When Fe3Cd2O8 (space group No. 5) is calculated with r2SCAN+U, the mean atoms-in-molecules (AIM) charge on Cd is 1.40 e, the mean atoms-in-molecules (AIM) charge on Fe is 1.96 e and the mean atoms-in-molecules (AIM) charge on O is -1.08 e.